Crystal  Symmetry  Method  Remark  Energy of mixing from Y4Te3S4 and Y4Te3Se4 in the C2/m structure [meV/atom]
Y4Te3SeS3  C2  r2SCAN meta-GGA  doubtful: the cell and its end members may not have kept one structure  3.497